amorphous In-Ga-Zn-O (In:Ga:Zn = 3:1:1), O atom (bonded to 1 In, 1 Ga and 1 Zn; 2.91 Å from the defect) at interstitial H (charge -1; as H on metal; nearest metals In at 1.8 Å, In at 2.2 Å, Ga at 2.9 Å, In at 3.0 Å and Zn at 3.7 Å); HSE06 on r2SCAN geometries (remark: such values missed their lab check; a learned potential made the glass; usually not the lowest form at this charge; includes a lasting rearrangement of the glass; the sign means little, as η is near 1); quadrupole coupling C_Q of ¹⁷O 4.53 MHz
clean Co(0001) surface, surface Co atom (bonded to 9 Co, and to 2 C and O of the adsorbate; 0.1 Å above the adsorbate-free surface's top heavy atom) beside intact adsorbed acetylacetone (enol), adsorption density 1.19 nm⁻²; r2SCAN ΔSCF on r2SCAN+rVV10 geometries (remark: its lab check passed, but had no case like this; about the mean of a spin-split line); core-level Co 2p3/2 binding-energy shift (relative to the substrate's own line) -0.06 eV; initial-state part of the Co 2p3/2 shift (relative to the substrate's own line) -0.06 eV; final-state (screening) part of the Co 2p3/2 shift (relative to the substrate's own line) 0.00 eV